First-principles data

According to r2SCAN, Ba3LaRhO6 (R-3c, rhombohedral) has a total magnetic moment per atom of 0.0 μB per atom. According to r2SCAN, Ca2ZrS4 (Cmmm, orthorhombic) has a total magnetic moment per atom of 0.0 μB per atom. According to r2SCAN, Li2Ta3WO12 (Cmm2, orthorhombic) (remark: the magnetic order is undecided) has a total magnetic moment per atom of 0.0 μB per atom. At the r2SCAN level, Sr-122 (SrFe2As2) (I4/mmm, tetragonal) shows a total magnetic moment per atom of 0.0 μB per atom. At the r2SCAN level, K5LiSc6Cl12F12 (P2_1, monoclinic) shows a total magnetic moment per atom of 0.0 μB per atom. According to r2SCAN, lithium hexafluoroplatinate(IV) (Li2PtF6) (P-31m, trigonal) has a total magnetic moment per atom of 0.0 μB per atom. According to r2SCAN, TiFeOsSi (F-43m, cubic) has a total magnetic moment per atom of 0.0 μB per atom. At the HSE06 level, lanthanum nitride (LaN) (R3m, rhombohedral) shows a total magnetic moment per atom of 0.0 μB per atom. According to r2SCAN+rVV10, Ba2ScAgSi2 (P-4m2, tetragonal) has a total magnetic moment per atom of 0.0 μB per atom. According to HSE06+D3, KLiAu2O4 (Pmmm, orthorhombic) has a total magnetic moment per atom of 0.0 μB per atom. According to r2SCAN, Ni6SnGe3Si2 (Pmn2_1, orthorhombic) has a total magnetic moment per atom of 0.0 μB per atom. According to r2SCAN, CaLa2S3F2 (P4/nmm) has a total magnetic moment per atom of 0.0 μB per atom.